Calculated properties

Ba4Ir3O10 [P2_1/c], neutral O-site vacancy, 4e (0.47, 0.15, 0.73), O-rich environment by DFT-r2SCAN => formation energy 2.87 eV